First-principles data

RbZnRhF₆ (space group Imma, orthorhombic) | DFT-r2SCAN | effective mass of electrons along the crystallographic b axis 1.1 mₑ | electron effective mass along a 15 mₑ | electron effective mass along the c axis 25 mₑ
Tl₂CaMgCl₆ (space group C2/m, monoclinic) | r2SCAN+rVV10 | electron effective mass m* along a direction tilted 5° from the reciprocal axis a* 0.37 mₑ | effective mass of electrons along the crystallographic b axis 0.58 mₑ | me* (5° from [001]) 0.70 mₑ
C₉H₂₅NOPbSi₂ (space group P1̄, triclinic) | r2SCAN+rVV10 | effective mass of electrons at an angle of 19° to the normal of the ab plane 7.3 mₑ | effective electron mass at 4° to the b* axis 48 mₑ
Ra₃SrPo₄ (space group Cmmm, orthorhombic) | r2SCAN+rVV10 | effective mass of electrons along the crystallographic b axis 0.37 mₑ | electron effective mass along a 0.41 mₑ | electron effective mass along the c axis 0.42 mₑ
C2H12Br4HgN2O (space group P21/m) | r2SCAN+rVV10 | effective mass of electrons along the crystallographic b axis 0.60 mₑ | electron effective mass m* along a direction tilted 4° from the reciprocal axis a* 0.69 mₑ | me* (4° from [001]) 1.0 mₑ
CdHClF2 (space group P21/m) | r2SCAN+rVV10 | electron mass 2° off the a-axis 0.32 mₑ | effective mass of electrons at an angle of 2° to the normal of the ab plane 0.37 mₑ | effective mass of electrons along the crystallographic b axis 0.38 mₑ
CaZnOSe (space group Pnma, orthorhombic) | DFT-r2SCAN | effective mass of electrons along the crystallographic b axis 0.23 mₑ | electron effective mass along the c axis 0.26 mₑ | electron effective mass along a 0.31 mₑ
LaYO₂Te (space group I4mm, tetragonal) | DFT-r2SCAN | in-plane electron effective mass m*ab 2.4 mₑ
CuPuF6 (space group P-1) | DFT-r2SCAN | me* (6° from [011]) 8.2 mₑ | me* (11° from [011̄]) 15 mₑ
Sr₃TaP₃O (space group Pnma, orthorhombic) | r2SCAN+rVV10 | electron effective mass along a 0.56 mₑ | effective mass of electrons along the crystallographic b axis 0.93 mₑ | electron effective mass along the c axis 1.5 mₑ
Cs2USeBr5 (space group I4mm) | r2SCAN+U | in-plane electron effective mass m*ab 4.4 mₑ
Ba(SeH)I (space group C2/m) | r2SCAN+rVV10 | me* (3° from [001]) 0.68 mₑ | effective mass of electrons along the crystallographic b axis 0.87 mₑ | electron effective mass m* along a direction tilted 3° from the reciprocal axis a* 1.6 mₑ
MgHfF₆ (space group R3̄, rhombohedral) | DFT-r2SCAN | in-plane electron effective mass m*ab 15 mₑ | electron effective mass along the c axis 11 mₑ
Rb₂NpI₂Br₄ (space group C2/m, monoclinic) | r2SCAN+rVV10 | effective mass of electrons along the crystallographic b axis 7.9 mₑ | effective mass of electrons at an angle of 24° to the normal of the ab plane 41 mₑ
CuNiF₄ (space group Pc, monoclinic) | r2SCAN+U | electron effective mass m* parallel to the reciprocal axis a* 9.8 mₑ | effective mass of electrons along the crystallographic b axis 11 mₑ | electron effective mass along the c axis 17 mₑ
SrAlSnH (space group P3m1) | DFT-r2SCAN | in-plane electron effective mass m*ab 0.21 mₑ | electron effective mass along the c axis 1.4 mₑ